DFT results

formula	symmetry	system	functional	remark	result
Ge	Fd-3m	Cu on Ge's site at the perfect screw dislocation, Burgers vector 1/2⟨110⟩, line along ⟨110⟩, core structure: glide set, reconstructed with a double period, one defect per 16.1 Å of line	r2SCAN	-	Cu nearest-neighbour distance at the dislocation core (q = -1) 2.35 Å; Loewdin partial charge of the copper atom at the dislocation core, for overall defect charge -1 0.76 e; separation between the most favourable binding site and the centre of the dislocation core in charge state -1 3.0 Å; excess Voronoi volume of its most stable site in the clean dislocation core, for charge state -1 5.4 %
GaSb	F-43m	interstitial Cu at the core of the 90° Shockley partial dislocation with Sb core atoms, Burgers vector 1/6⟨112⟩, line along ⟨110⟩, glide plane (111), core structure: glide set, with the double-period reconstruction, one defect per 17.3 Å of line	r2SCAN	-	d_NN(Cu), bulk, q = +1 2.59 Å; Löwdin atomic charge on Cu in the bulk (q = +1) 0.77 e
Ag	Fm-3m	Cu_Ag at the 1/2⟨110⟩ edge dislocation, Burgers vector b = 1/2⟨110⟩, ξ = ⟨112⟩, glide on (111), linear defect density of 1 per 9.9 Å	PBEsol	-	d_NN(Cu) in the bulk 2.82 Å; Lowdin charge of Cu, bulk 0.25 e
GaAs	F-43m	interstitial Cu at the Ga-core 90° Lomer dislocation, Burgers vector 1/2⟨110⟩, line along ⟨110⟩, glide plane (001), core structure: 5/7 ring, one defect per 16.0 Å of line	r2SCAN	the crystal between the cell's cores is strongly sheared	d_NN(Cu), bulk, q = +1 2.50 Å; Löwdin atomic charge on Cu in the bulk (q = +1) 0.84 e